Computed values

crystal	symmetry	system	functional	theoretical smallest direct gap [eV]
Ga3AlP2Sb2	R3m	(11-20) surface, 6.1 Å film	HSE06	0.819
(010) RbGaP surface	C2/m	7.9 Å thin film	HSE06	1.258